First-principles data

- α-Al2O3 (space group R-3c), Bi substituting for Al, charge-neutral: r2SCAN meta-GGA on-site IFC of Bi (softest axis) 18.2 eV/Å², on-site force constant of Bi along the intermediate principal axis 31.9 eV/Å², maximum principal value of the onsite force-constant tensor Φii of the bismuth atom 31.9 eV/Å²
- wurtzite AlN (space group P63mc), Bi on Al's site, charge +2: DFT (PBEsol) (remark: from a small supercell, whose images affect the defect strongly) on-site IFC of Bi (softest axis) 25.9 eV/Å², on-site force constant of Bi along the intermediate principal axis 29.5 eV/Å², maximum principal value of the onsite force-constant tensor Φii of the bismuth atom 29.5 eV/Å²
- diamond cubic Si (space group #227), Bi at a substitutional site (Bi(Si)), charge +1: DFT (PBEsol) (remark: from a small supercell, whose images affect the defect strongly) onsite force constant Φii of the bismuth atom along any direction 11.4 eV/Å²
- 4H-SiC, Bi at the Si position (Bi(Si)), 4H polytype, hexagonal (h) Si site, charge +1: r2SCAN meta-GGA on-site IFC of Bi (softest axis) 27.4 eV/Å², on-site force constant of Bi along the intermediate principal axis 28.2 eV/Å², maximum principal value of the onsite force-constant tensor Φii of the bismuth atom 28.2 eV/Å²